Calculated properties

rMS-RPBEl gives RuB (space group Immm) a density of states within about 0.4 eV of the Fermi level of 0.308 states/eV per atom.
HSE06 gives the neutral V_Al defect (site 6 of 8) in Al8Rh2Ir (space group P1) (supercell of 33 atoms) a density of states within about 0.4 eV of the Fermi level of 0.261 states/eV per atom.
PBEsol gives the Pb_Bi defect in BiCsO2 (space group C2/c) (sublattice concentration 1/8) a substitution energy of 1.33 eV.
PBEsol gives the (11-20) surface of Hf2GaC (space group P63/mmc) (4.9 Å film) a surface energy of 2.48 J/m2.
LDA predicts that the (110) surface of fluorite-type Sn2Pt (d_slab = 4.6 Å) (remark: doubtful: it includes the strain energy of another functional's geometry) has a surface energy of 0.92 J/m2.
HSE06 predicts that Mg substituting for Zn in Ti2TaZn6 (space group P6/mmm) (1 in 18) has a density of states within about 0.4 eV of the Fermi level of 0.451 states/eV per atom.
LDA gives AuZr4N3 (space group P6_3/mmc) a density of states within about 0.4 eV of the Fermi level of 0.441 states/eV per atom.
r²SCAN gives LuFrO2 (space group P6_3/mmc) a lattice constant a of 3.517 Å and a lattice constant c of 13.84 Å.
PET-MAD-S 1.6 (machine-learned potential) predicts that the Ge_Sb defect (4-fold site) in BiAg4Sr2Sb3 (space group P-4m2) (sublattice concentration 1/12) has a substitution energy of 0.37 eV.
HISS gives the (100) surface of Sr3SiCl2 (space group Immm) (d_slab = 12.2 Å) an ionization potential of 2.63 eV.
r²SCAN predicts that Cd2OS (space group I-42d) has a shear modulus (Hill average) of 16.49 GPa, a Young's modulus (Hill average) of 46.33 GPa, an elastic constant C11 of 91.59 GPa, an elastic constant C12 of 75.48 GPa, an elastic constant C13 of 75.96 GPa and an elastic constant C33 of 91.78 GPa.
DD-RSH-CAM gives the Ge_O defect in WBaO4 (space group C2/c) (sublattice concentration 1/16) (remark: doubtful: the cells may differ in a second way, such as a distortion that only some of them made, so their differences needn't come from the stated change) a calculated widest gap near the Fermi level of 3.102 eV and a calculated gap between filled and empty levels of 3.102 eV.